Relaxed structures from a DFT study of RhCl(CO)2 adsorbed on Rh(211) precovered with 5.6 Al per nm²

They can include metastable forms and reference structures, such as a clean host or a free molecule. Learned potentials proposed many of the starting structures, and made any amorphous part.

A slab (Al6C2ClO2Rh73), relaxed in rev-vdW-DF2 with the first 36 atoms held:
84
Lattice="10.4379 0 0 -2.0876 10.227 0 0 0 25" pbc="T T F"
Rh 9.394 0.852 6
Rh 7.307 2.557 6
Rh 5.219 4.261 6
Rh 3.131 5.966 6
Rh 1.044 7.67 6
Rh -1.044 9.375 6
Rh 3.479 0 6.778
Rh 1.392 1.704 6.778
Rh -0.696 3.409 6.778
Rh 7.654 5.114 6.778
Rh 5.567 6.818 6.778
Rh 3.479 8.523 6.778
Rh 5.915 0.852 7.556
Rh 3.827 2.557 7.556
Rh 1.74 4.261 7.556
Rh -0.348 5.966 7.556
Rh 8.002 7.67 7.556
Rh 5.915 9.375 7.556
Rh 0 0 8.334
Rh 8.35 1.704 8.334
Rh 6.263 3.409 8.334
Rh 4.175 5.114 8.334
Rh 2.088 6.818 8.334
Rh 0 8.523 8.334
Rh 2.436 0.852 9.112
Rh 0.348 2.557 9.112
Rh 8.698 4.261 9.112
Rh 6.611 5.966 9.112
Rh 4.523 7.67 9.112
Rh 2.436 9.375 9.112
Rh 6.959 0 9.89
Rh 4.871 1.704 9.89
Rh 2.783 3.409 9.89
Rh 0.696 5.114 9.89
Rh -1.392 6.818 9.89
Rh 6.959 8.523 9.89
Rh 9.397 0.842 10.606
Rh 7.301 2.551 10.594
Rh 5.215 4.257 10.594
Rh 3.12 5.962 10.601
Rh 1.034 7.666 10.614
Rh -1.045 9.365 10.618
Rh 7.653 5.111 11.443
Rh 5.556 6.796 11.445
Rh 3.477 8.495 11.436
Rh 1.374 10.211 11.446
Rh 1.387 1.671 11.48
Rh 9.731 3.392 11.452
Rh 5.906 0.853 12.197
Rh 3.819 2.539 12.206
Rh 1.738 4.251 12.191
Rh -0.35 5.967 12.192
Rh 7.996 7.672 12.199
Rh 5.904 9.375 12.198
Rh 8.344 1.703 12.925
Rh 6.272 3.419 12.91
Rh 4.174 5.102 12.929
Rh 2.084 6.82 12.973
Rh -0.008 8.534 13.01
Rh -2.081 10.221 12.984
Rh 0.324 2.527 13.848
Rh 6.58 5.93 13.845
Rh 4.492 7.639 13.828
Rh 2.428 9.341 13.752
Rh 8.668 4.218 13.857
Rh 2.422 0.818 14.047
Rh 4.904 1.79 14.53
Rh 2.783 3.442 14.518
Rh 0.672 5.079 14.467
Rh 9.02 6.766 14.504
Rh 6.892 8.488 14.502
Rh 4.849 10.221 14.524
Al 9.261 0.766 15.055
Al 7.244 2.487 15.079
Al 5.175 4.217 15.086
Al 3.071 5.865 15.08
Al 0.93 7.498 15.126
Al -1.309 9.142 15.169
C 2.538 0.289 15.892
Rh 2.315 10.183 16.244
O -0.499 10.062 16.616
Cl 1.956 7.734 17.129
C 4.57 0.947 17.827
O 4.647 1.627 18.756

A slab (Al6C2ClO2Rh73), relaxed in rev-vdW-DF2 with the first 36 atoms held:
84
Lattice="10.4379 0 0 -2.0876 10.227 0 0 0 25" pbc="T T F"
Rh 9.394 0.852 6
Rh 7.307 2.557 6
Rh 5.219 4.261 6
Rh 3.131 5.966 6
Rh 1.044 7.67 6
Rh -1.044 9.375 6
Rh 3.479 0 6.778
Rh 1.392 1.704 6.778
Rh -0.696 3.409 6.778
Rh 7.654 5.114 6.778
Rh 5.567 6.818 6.778
Rh 3.479 8.523 6.778
Rh 5.915 0.852 7.556
Rh 3.827 2.557 7.556
Rh 1.74 4.261 7.556
Rh -0.348 5.966 7.556
Rh 8.002 7.67 7.556
Rh 5.915 9.375 7.556
Rh 0 0 8.334
Rh 8.35 1.704 8.334
Rh 6.263 3.409 8.334
Rh 4.175 5.114 8.334
Rh 2.088 6.818 8.334
Rh 0 8.523 8.334
Rh 2.436 0.852 9.112
Rh 0.348 2.557 9.112
Rh 8.698 4.261 9.112
Rh 6.611 5.966 9.112
Rh 4.523 7.67 9.112
Rh 2.436 9.375 9.112
Rh 6.959 0 9.89
Rh 4.871 1.704 9.89
Rh 2.783 3.409 9.89
Rh 0.696 5.114 9.89
Rh -1.392 6.818 9.89
Rh 6.959 8.523 9.89
Rh 9.39 0.839 10.608
Rh 7.297 2.546 10.604
Rh 5.211 4.25 10.599
Rh 3.118 5.96 10.6
Rh 1.035 7.662 10.595
Rh -1.05 9.368 10.598
Rh 9.725 3.396 11.44
Rh 7.64 5.099 11.445
Rh 5.559 6.803 11.434
Rh 3.481 8.494 11.415
Rh 1.378 10.209 11.427
Rh 1.378 1.683 11.47
Rh 5.901 0.84 12.224
Rh 3.816 2.555 12.193
Rh 1.735 4.254 12.21
Rh -0.352 5.965 12.189
Rh 7.993 7.675 12.194
Rh 5.904 9.374 12.231
Rh 8.33 1.695 12.947
Rh 6.25 3.4 12.943
Rh 4.168 5.118 12.932
Rh 2.078 6.831 12.96
Rh -0.007 8.52 12.955
Rh 8.35 10.223 12.963
Rh 2.433 9.364 13.708
Rh 0.29 2.549 13.811
Rh 8.669 4.24 13.84
Rh 6.579 5.95 13.828
Rh 4.518 7.655 13.789
Rh 2.373 0.833 13.877
Rh 0.664 5.123 14.498
Rh 9.017 6.799 14.468
Rh 7.001 8.526 14.535
Rh 4.841 1.734 14.636
Rh 2.779 3.516 14.559
Rh 6.942 0.003 14.653
Al 9.322 0.762 15.079
Al 7.247 2.493 15.079
Al 5.186 4.23 15.072
Al 3.084 5.941 15.078
Al 0.916 7.523 15.151
Al -1.062 9.259 15.172
C 3.08 1.6 15.76
Rh 1.374 9.795 16.105
O 2.518 2.35 16.548
Cl 3.801 9.429 16.654
C 0.634 9.628 17.826
O 0.18 9.509 18.88

A slab (Al6C2ClO2Rh73), relaxed in rev-vdW-DF2 with the first 36 atoms held:
84
Lattice="10.4379 0 0 -2.0876 10.227 0 0 0 25" pbc="T T F"
Rh 9.394 0.852 6
Rh 7.307 2.557 6
Rh 5.219 4.261 6
Rh 3.131 5.966 6
Rh 1.044 7.67 6
Rh -1.044 9.375 6
Rh 3.479 0 6.778
Rh 1.392 1.704 6.778
Rh -0.696 3.409 6.778
Rh 7.654 5.114 6.778
Rh 5.567 6.818 6.778
Rh 3.479 8.523 6.778
Rh 5.915 0.852 7.556
Rh 3.827 2.557 7.556
Rh 1.74 4.261 7.556
Rh -0.348 5.966 7.556
Rh 8.002 7.67 7.556
Rh 5.915 9.375 7.556
Rh 0 0 8.334
Rh 8.35 1.704 8.334
Rh 6.263 3.409 8.334
Rh 4.175 5.114 8.334
Rh 2.088 6.818 8.334
Rh 0 8.523 8.334
Rh 2.436 0.852 9.112
Rh 0.348 2.557 9.112
Rh 8.698 4.261 9.112
Rh 6.611 5.966 9.112
Rh 4.523 7.67 9.112
Rh 2.436 9.375 9.112
Rh 6.959 0 9.89
Rh 4.871 1.704 9.89
Rh 2.783 3.409 9.89
Rh 0.696 5.114 9.89
Rh -1.392 6.818 9.89
Rh 6.959 8.523 9.89
Rh 9.378 0.853 10.615
Rh 7.29 2.546 10.624
Rh 5.218 4.245 10.61
Rh 3.13 5.953 10.605
Rh 1.03 7.654 10.605
Rh -1.055 9.363 10.604
Rh 1.369 1.693 11.446
Rh 9.732 3.395 11.444
Rh 7.64 5.087 11.447
Rh 5.562 6.786 11.415
Rh 3.456 8.511 11.391
Rh 1.366 10.217 11.435
Rh 5.929 0.861 12.207
Rh 3.826 2.555 12.186
Rh 1.737 4.257 12.203
Rh -0.349 5.963 12.21
Rh 7.992 7.665 12.227
Rh 5.912 9.368 12.209
Rh 10.426 0.005 12.942
Rh 8.346 1.715 12.987
Rh 6.263 3.425 13.04
Rh 4.176 5.098 12.952
Rh 2.083 6.807 12.96
Rh 0.003 8.522 12.961
Rh 4.472 7.676 13.706
Rh 2.394 9.422 13.701
Rh 2.381 0.822 13.845
Rh 8.7 4.267 13.797
Rh 6.599 5.97 13.806
Rh 0.325 2.541 13.866
Rh 4.823 1.697 14.459
Rh 2.814 3.38 14.494
Rh 0.718 5.114 14.527
Rh -1.353 6.827 14.546
Rh 6.986 8.503 14.555
Rh 4.793 10.097 14.715
Al 9.287 0.721 15.076
Al 7.16 2.345 15.139
Al 1.029 7.576 15.126
Al -1.115 9.29 15.094
Al 5.229 4.279 15.241
Al 3.07 5.756 15.158
C 3.812 8.378 15.566
O 2.567 8.422 15.994
Rh 5.108 6.867 16.066
Cl 6.723 3.54 17.028
C 4.986 6.541 17.907
O 4.853 6.348 19.039

A slab (Al6C2ClO2Rh73), relaxed in rev-vdW-DF2 with the first 36 atoms held:
84
Lattice="10.4379 0 0 -2.0876 10.227 0 0 0 25" pbc="T T F"
Rh 9.394 0.852 6
Rh 7.307 2.557 6
Rh 5.219 4.261 6
Rh 3.131 5.966 6
Rh 1.044 7.67 6
Rh -1.044 9.375 6
Rh 3.479 0 6.778
Rh 1.392 1.704 6.778
Rh -0.696 3.409 6.778
Rh 7.654 5.114 6.778
Rh 5.567 6.818 6.778
Rh 3.479 8.523 6.778
Rh 5.915 0.852 7.556
Rh 3.827 2.557 7.556
Rh 1.74 4.261 7.556
Rh -0.348 5.966 7.556
Rh 8.002 7.67 7.556
Rh 5.915 9.375 7.556
Rh 0 0 8.334
Rh 8.35 1.704 8.334
Rh 6.263 3.409 8.334
Rh 4.175 5.114 8.334
Rh 2.088 6.818 8.334
Rh 0 8.523 8.334
Rh 2.436 0.852 9.112
Rh 0.348 2.557 9.112
Rh 8.698 4.261 9.112
Rh 6.611 5.966 9.112
Rh 4.523 7.67 9.112
Rh 2.436 9.375 9.112
Rh 6.959 0 9.89
Rh 4.871 1.704 9.89
Rh 2.783 3.409 9.89
Rh 0.696 5.114 9.89
Rh -1.392 6.818 9.89
Rh 6.959 8.523 9.89
Rh 9.388 0.845 10.601
Rh 7.292 2.555 10.615
Rh 5.216 4.25 10.601
Rh 3.133 5.952 10.601
Rh 1.039 7.66 10.593
Rh -1.052 9.366 10.599
Rh 1.383 1.689 11.448
Rh 9.735 3.398 11.436
Rh 5.553 6.801 11.432
Rh 3.459 8.514 11.427
Rh 1.38 10.213 11.441
Rh 7.628 5.099 11.491
Rh 5.923 0.838 12.223
Rh 3.837 2.548 12.196
Rh 1.739 4.258 12.185
Rh -0.355 5.959 12.209
Rh 7.995 7.656 12.202
Rh 5.918 9.366 12.202
Rh 8.358 1.691 12.934
Rh 2.088 6.808 12.938
Rh 0.002 8.516 12.932
Rh 8.345 10.212 12.939
Rh 6.26 3.405 12.986
Rh 4.182 5.101 12.964
Rh 4.49 7.674 13.698
Rh 2.423 0.821 13.834
Rh 0.333 2.529 13.849
Rh 8.704 4.204 13.825
Rh 2.412 9.357 13.804
Rh 6.571 5.894 13.933
Rh 4.856 1.708 14.513
Rh 2.78 3.384 14.471
Rh 0.724 5.093 14.497
Rh -1.298 6.826 14.553
Rh 7.002 8.52 14.654
Rh 4.877 10.18 14.675
Al 9.361 0.793 15.072
Al 7.24 2.432 15.066
Al 3.06 5.868 15.101
Al 1.025 7.611 15.082
Al -1.063 9.332 15.071
Al 5.096 4.133 15.251
C 7.239 6.743 15.752
Rh 5.194 6.905 16.099
C 4.644 8.95 16.147
O 8.005 6.371 16.626
O 4.311 8.757 17.285
Cl 5.33 4.692 17.415

A slab (Al6C2ClO2Rh73), relaxed in rev-vdW-DF2 with the first 36 atoms held:
84
Lattice="10.4379 0 0 -2.0876 10.227 0 0 0 25" pbc="T T F"
Rh 9.394 0.852 6
Rh 7.307 2.557 6
Rh 5.219 4.261 6
Rh 3.131 5.966 6
Rh 1.044 7.67 6
Rh -1.044 9.375 6
Rh 3.479 0 6.778
Rh 1.392 1.704 6.778
Rh -0.696 3.409 6.778
Rh 7.654 5.114 6.778
Rh 5.567 6.818 6.778
Rh 3.479 8.523 6.778
Rh 5.915 0.852 7.556
Rh 3.827 2.557 7.556
Rh 1.74 4.261 7.556
Rh -0.348 5.966 7.556
Rh 8.002 7.67 7.556
Rh 5.915 9.375 7.556
Rh 0 0 8.334
Rh 8.35 1.704 8.334
Rh 6.263 3.409 8.334
Rh 4.175 5.114 8.334
Rh 2.088 6.818 8.334
Rh 0 8.523 8.334
Rh 2.436 0.852 9.112
Rh 0.348 2.557 9.112
Rh 8.698 4.261 9.112
Rh 6.611 5.966 9.112
Rh 4.523 7.67 9.112
Rh 2.436 9.375 9.112
Rh 6.959 0 9.89
Rh 4.871 1.704 9.89
Rh 2.783 3.409 9.89
Rh 0.696 5.114 9.89
Rh -1.392 6.818 9.89
Rh 6.959 8.523 9.89
Rh 9.387 0.843 10.596
Rh 7.298 2.547 10.597
Rh 5.203 4.258 10.607
Rh 3.124 5.96 10.598
Rh 1.043 7.66 10.601
Rh -1.047 9.362 10.596
Rh 1.384 1.695 11.433
Rh 9.731 3.391 11.446
Rh 7.639 5.096 11.439
Rh 3.468 8.503 11.449
Rh 1.372 10.212 11.44
Rh 5.55 6.802 11.466
Rh 5.909 0.838 12.209
Rh 3.835 2.541 12.234
Rh 1.748 4.255 12.184
Rh -0.352 5.966 12.18
Rh 7.995 7.668 12.187
Rh 5.901 9.372 12.222
Rh 0.007 0.008 12.922
Rh 8.347 1.692 12.935
Rh 6.256 3.405 12.925
Rh 4.162 5.124 12.969
Rh 2.091 6.808 12.97
Rh 0.004 8.516 12.957
Rh 2.418 0.828 13.817
Rh 0.334 2.516 13.839
Rh 8.674 4.246 13.827
Rh 6.608 5.924 13.815
Rh 2.406 9.351 13.754
Rh 4.486 7.63 13.934
Rh 0.652 5.054 14.436
Rh 2.764 3.413 14.514
Rh 9.046 6.801 14.495
Rh 7.024 8.534 14.547
Rh 4.887 1.725 14.578
Rh 6.989 0.038 14.702
Al 9.37 0.811 15.068
Al 7.299 2.565 15.054
Al 5.147 4.186 15.067
Al 0.899 7.498 15.143
Al -1.081 9.319 15.084
Al 2.968 5.814 15.211
C 5.376 8.343 15.653
Rh 2.921 7.981 16.292
Cl 5.271 0.382 16.561
O 5.22 8.102 16.837
C 2.028 7.426 17.809
O 1.458 7.04 18.739
